Calculated properties

At the rev-vdW-DF2 level, rhombohedral YInTeSe (space group R3m) shows a heat of formation of -1.17 eV atom⁻¹.
According to r2SCAN+U, rhombohedral CaCu3HfTc3O12 (space group R-3) has a heat of formation of -1.98 eV atom⁻¹.